Computed values

Formula	System	Method	Conduction band minimum below the vacuum level [eV]
Sn1 Sr2	(001)-oriented film, ~10 Å thick, outermost Sr replaced by Ca	HSE06	2.38